Formula  Symmetry  Functional  Result
Ca₁₈Ga₁₇BSe₁₈S₂₇  P3m1  HSE06  calculated band gap with spin-orbit coupling 1.80 eV
LiCu11Nb4Te16  I-42m  HSEsol  calculated band gap with spin-orbit coupling 1.43 eV; density 6.17 g/cm³; energy above competing phases 15 meV/atom
Sr₇MgTi₁₂O₃₂  Cm  HSE06  calculated band gap with spin-orbit coupling 4.15 eV; density 4.21 g/cm³; energy above competing phases 47 meV/atom
La₇LuAg₈O₁₆  P-1  r²SCANh  calculated band gap with spin-orbit coupling 3.89 eV; density 6.23 g/cm³; energy above competing phases 10 meV/atom
PbCu₈Si₃S₁₂  P1  B3LYP  calculated band gap with spin-orbit coupling 1.02 eV; density 4.09 g/cm³; energy above competing phases 37 meV/atom
Zn₂₄V₁₅SbO₆₄  Cm  HSE06  calculated band gap with spin-orbit coupling 4.32 eV
SrMg40Zn7N32  Imm2  r²SCANh  calculated band gap with spin-orbit coupling 1.88 eV; density 3.31 g/cm³; energy above competing phases 134 meV/atom
PbZn₁₅Ta₈N₂₄  P1  r²SCANh  calculated band gap with spin-orbit coupling 2.27 eV; density 7.97 g/cm³; energy above competing phases 53 meV/atom
LuSc₁₅Ge₁₆O₅₆  R-3m  HSE06  calculated band gap with spin-orbit coupling 5.64 eV
Cu16Cd8Si8TeSe24S7  Cm  r²SCANh  calculated band gap with spin-orbit coupling 1.51 eV; density 5.23 g/cm³; energy above competing phases 9 meV/atom
SrMg₁₇Zn₁₈Se₁₈S₁₈  P3m1  r²SCANh  calculated band gap with spin-orbit coupling 3.03 eV; density 3.68 g/cm³; energy above competing phases 39 meV/atom
Ga36SbN35  P3m1  r²SCANh  calculated band gap with spin-orbit coupling 1.69 eV; density 6.19 g/cm³; energy above competing phases 81 meV/atom
Mg12Zn11GeSe24  Pm  HSEsol  calculated band gap with spin-orbit coupling 1.64 eV; density 4.23 g/cm³; energy above competing phases 50 meV/atom
Ag₄Cu₄Al₈OTe₁₅  P1  HSEsol  calculated band gap with spin-orbit coupling 1.97 eV; density 5.26 g/cm³; energy above competing phases 68 meV/atom
Ag₁₆Al₁₅BTe₈Se₂₄  P1  HSEsol  calculated band gap with spin-orbit coupling 2.02 eV; density 5.26 g/cm³; energy above competing phases 29 meV/atom
ScSb₂₄As₇S₄₈  Cm  HSE06  calculated band gap with spin-orbit coupling 1.85 eV
ordered Mg₀.₈₇₅Cd₀.₀₆₂₅Zn₀.₀₆₂₅O  P4/mmm  HSE06  calculated band gap with spin-orbit coupling 4.55 eV; density 4.18 g/cm³; energy above competing phases 38 meV/atom
ScIn₈Ga₁₆Al₇O₄₈  C2  r²SCANh  calculated band gap with spin-orbit coupling 3.71 eV; density 5.70 g/cm³; energy above competing phases 41 meV/atom
Sr₂ZrSn(BO₃)₄  R-3  HSE06  calculated band gap with spin-orbit coupling 5.83 eV; density 4.26 g/cm³; energy above competing phases 1 meV/atom
Ag8Ga7AlO16  P1  r²SCANh  calculated band gap with spin-orbit coupling 1.59 eV; density 6.31 g/cm³; energy above competing phases 72 meV/atom
ordered CaZr₀.₁₂₅Ti₀.₈₇₅O₃  I4/m  HSE06  calculated band gap with spin-orbit coupling 3.98 eV; density 4.13 g/cm³; energy above competing phases 31 meV/atom
Mg₈Hg₇Zn₁₆GeS₃₂  P-42m  r²SCANh  calculated band gap with spin-orbit coupling 1.63 eV; density 4.46 g/cm³; energy above competing phases 54 meV/atom
Pb₂₄Ti₇SiO₄₀  P1  r²SCANh  calculated band gap with spin-orbit coupling 3.42 eV; density 7.74 g/cm³; energy above competing phases 31 meV/atom
Ag₁₂BiAl₁₁Se₁₂S₁₂  P1  r²SCANh  calculated band gap with spin-orbit coupling 2.17 eV; density 4.65 g/cm³; energy above competing phases 29 meV/atom